Simulation summary

Calculations on the vacancy–carbon complex (v_O–C_O) in monoclinic Ga2O3 (charge -1, spin 1/2, on the O site with 3 Ga at a mean 1.91 Å and the O site with 4 Ga at a mean 2.01 Å, about Cs symmetry, nucleus: O with 3 Ga at 1.83 to 1.95 Å, 4.31 Å from the atom with the most spin) with PBEsol on HSE06 geometries (remark: this charge is never the stable one) yield an isotropic ¹⁷O HFCC of -8.99 MHz, a ¹⁷O anisotropic hfi parameter (A∥ − a)/2 of -1.00 MHz, a ¹⁷O C_Q of 5.14 MHz and an integrated spin magnetization in the atom's Voronoi volume of 0.007 electrons. Calculations on ZrO2:Ga (Pca2₁, 6.25% cation-site substitution, 1.56% of O sites vacant for charge balance) (-1% biaxially strained (111) film, disorder represented by a single Zr30Ga2O63 SQS, concerted polarization flip via Pbcm as the oxygens pass between cations from one side of their plane to the other) with r2SCAN (remark: the same calculation in r2SCAN+rVV10 missed its lab check; the polar phase is strongly distorted; real films switch at far lower fields) yield a homogeneous-switching coercive field from the path's steepest slope, forward of 15.3 MV/cm and an ideal coercive field from the steepest point of the switching energy profile, backward of 13.1 MV/cm. With LC-ωPBE-D3(BJ)/SMD//B3LYP-D4, we obtain for the aqueous cleavage of the Sn-O bond of Sn(OH)2F-OSn(OH)3 (a cluster model of SnO2) by HF (3 further explicit waters, etchant at 1 mol/L, a path on which the metal first binds the new group) (remark: this method missed its lab check; the change with temperature is unreliable; the metal has fewer neighbors than in many solids, so may react far more easily than its film; the metal may hold too few waters; ωB97M-V's barriers on metals are below measured ones; forms with a further bridge, which can be much lower, were left out) a log10 of the per-bond transition state theory rate in s⁻¹ at 80 °C in 1 M etchant of 4.6. Calculations on interstitial O in amorphous InGaZnO4 (cooled at 3 K/ps) with HSE06 (remark: a learned potential made the glass; not checked against measurements; it may sooner change its charge at most sites; a lower hop is often missed) yield a standard deviation over sites of the lowest single-hop barrier (charge 0, the O-O bond passes to another pair of O) of 0.26 eV. With rev-vdW-DF2, we obtain for the band of the bend of CH bonded to two C and Ru (mixed with the C-C stretch of CH bonded to two C and Ru; the highest in wavenumber of 6 such; 2 modes per cell) at the reacting site after the step RuCp2 → Ru(C5H5)* + C5H5* on (2×2)-O/Ir(111), 0.25 ML in fcc hollow sites (A_cell = 1.0 nm²) (remark: such values missed their lab check in r2SCAN+rVV10; the product may have lower forms) an intensity-weighted centroid of the harmonic frequencies of 1396 cm⁻¹. Calculations on an ordered monolayer of the sulfonic acid C6H6O3S (R-SO3H → RSO3* + ½ H2, R = phenyl) on pristine (111) facet of Al (3.63 molecules/nm², 1 per cell) with BEEF-vdW on rev-vdW-DF2 geometries (remark: not checked against measurements; a thicker slab binds a little more weakly) yield an energy of reaction per attached molecule starting from the unfunctionalised substrate and the gas (negative if downhill) of -2.04 eV. With harmonic transition-state theory on r²SCAN+rVV10//rev-vdW-DF2, we obtain for the H abstraction step Rh(N,N′-dimethylacetamidinate)(CO)2* → Rh(CH3NC(CH3)NCH2)(CO)2* + H* on rhodium(111) at an B precoverage of 23.5 nm⁻² (1.57 nm² cell, Me-amd: N,N'-dimethylacetamidinate) (remark: the same calculation in rev-vdW-DF2 missed its lab check on clean surfaces' barriers; the surface itself rearranges; an adsorbed state may be short-lived; the layer has a lower arrangement that the search missed; the search may have missed a lower arrangement of the layer; the slab's lower magnetic state isn't used) a log10 k_f(200 °C) in s⁻¹ of 9.4, a log10 k_f(300 °C) in s⁻¹ of 10.0 and a log10 k_f(400 °C) in s⁻¹ of 10.4. Calculations on gaseous ZnMe(nBu) (name: butyl(methyl)zinc) with binary-encounter-Bethe (BEB) theory on G0W0 levels//ωB97X-D3(BJ) (remark: not checked against measurements) yield an incident electron energy at maximum ionization cross section of 76 eV. With transition-state theory on rev-vdW-DF2//r²SCAN+rVV10, we obtain for the ligand transfer F* + BCl3 → Cl* + BFCl2, which hands Cl to a top Al atom (originally bonded to 3 N and 3 F) on AlN (0001) slab carrying 0.75 F per top Al (A = 1.33 nm² per surface cell) (remark: r2SCAN+rVV10 missed its lab check on barriers; a higher saddle may lie on the way; the polar slab has an unscreened field; the products lie above the transition state) a base-10 logarithm of the forward rate constant in s⁻¹ at 150 °C, with the adsorbed state as the initial state of 6.5, a base-10 logarithm of the forward rate constant in s⁻¹ at 250 °C, with the adsorbed state as the initial state of 7.8 and a base-10 logarithm of the forward rate constant in s⁻¹ at 350 °C, with the adsorbed state as the initial state of 8.7. With r²SCAN+rVV10, we obtain for the reaction O-H* + Si2Cl6 → O-Si(SiCl3)Cl2* + HCl (first ligand exchange; SiCl3 = trichlorosilyl) on OH-terminated amorphous HfO2 (6.7 OH nm⁻²) (lateral cell size 1.19 nm²) (remark: one patch of a glass that a learned potential made) a ZPE correction to the pre-reaction adsorption energy of 0.04 eV. Calculations on the reaction Mg(C5H5)2(g) + H* → MgC5H5* + C5H6(g) (exchange with a surface group; the molecule's C atom bonds to the surface group's H atom, and the rest of the molecule stays on the surface) at a surface P atom on GaP(001)-2×2:H (1 H/dimer, cell area 1.18 nm²) with ωB97M-V//r²SCAN+rVV10 (remark: not checked against measurements) yield a reaction energy from separated reactants to adsorbed products, before desorption of -0.16 eV and an energy required to desorb the gaseous product of 0.30 eV. Calculations on manganese diffusion via vacancies in Ti2AlN in P6_3/mmc (substituting for Al, as a complex with a vacant Al site) with optB86b-vdW on r²SCAN geometries yield a μ(Mn) in the lowest-energy state of 3.04 μ_B. With r²SCAN+rVV10, we obtain for H-covered Au(100) at a coverage of 3.0 H atoms/nm², starting from the clean surface (A = 1.34 nm² per surface cell) (remark: from a provisional projection) an average ICOHP of the H-Au bonds for added H coordinated to 2 Au of -2.05 eV and an avg. H-Au bond order from ICOBI, added H on 2 Au of 0.29. With r2SCAN, we obtain for a Ga atom (bonded to 4 O at 1.83 to 1.90 Å) (the 2nd highest in coupling of 3 such) in a-GaZnO (Ga:Zn = 2:1) (defect-free, melt-quenched sample 6) (remark: such values missed their lab check; a learned potential made the glass) a C_Q(⁷¹Ga) of 12.4 MHz and an EFG tensor asymmetry of 0.68. With r2SCAN, we obtain for manganese substituting for aluminum at the coincidence interface of Al3Sc(111) with Si-terminated zinc-blende (3C) SiC(111) (solute coverage 1 atom per 1.16 nm², 4:13 coincidence cell, 13.9° rotation, SiC strained 4.1% and 4.1%) (remark: this method missed its lab check; an idealized interface, with no sites tried inside the SiC; the conductor would break within itself first) a Rice-Wang change in work of separation per solute atom, solute on the Al3Sc fracture surface (negative if embrittling) of 0.63 eV and a solute effect on work of separation, ΔW_sep per unit area, solute on the Al3Sc cleavage surface of 0.09 J/m^2. Calculations on the dissociation of adsorbed CH3CH2OH into adsorbed CH2CH2OH and H on Cl-precovered Mo(110) (8.9 Cl atoms per nm²) (lateral cell area: 1.12 nm²) with RPBE//rev-vdW-DF2 (remark: the layer rearranges into a higher form than its reference, and a lower one may exist; it binds differently on the clean surface) yield a change in transition-state energy from the clean surface, with both energies relative to the gas of 2.04 eV.